Formula & Symmetry & Functional & Result \\
\hline
monoclinic Ba$_{5}$Nb$_{5}$O$_{14}$ & P2/m & r2SCAN & calculated band gap E$_{g}$ 0.00 eV \\
tetragonal PtAu$_{2}$Zn & P4mm & r2SCAN & unscreened plasma energy of the conduction electrons 7.41 eV; smallest principal value of unscreened ħω_p 7.17 eV; plasmonic quality factor −ε$_{1}$/ε$_{2}$ at 633 nm 1.0; solar absorptance α$_{s}$ (opaque) 28 %; VLT (10 nm film) 36 %; hyperbolic window width 0.00 eV \\
monoclinic Co$_{7}$Ga$_{3}$ & C2/m & r2SCAN & mean atoms-in-molecules (AIM) charge on Co -0.10 e; mean atoms-in-molecules (AIM) charge on Ga 0.24 e \\
triclinic Cs$_{2}$SiOS$_{2}$ & P-1 & r²SCAN+rVV10 & NN Si–O separation 1.70 Å; NN Si–S separation 2.07 Å; NN Cs–O separation 2.95 Å \\